Computed values

At the r²SCAN level, Va_Ag⁰ in Tl2Ag2TiTe4 (thallium silver titanium telluride) [P42/mcm] (Ag-rich) shows a formation energy E_f of 0.7 eV.

At the r²SCAN level, Cr2GeB2 [P-4m2] shows a crystal density of 6.53 g/cm3, a crystal binding energy relative to isolated atoms of 4.85 eV per atom and a DOS at EF of 0.509 per eV per atom.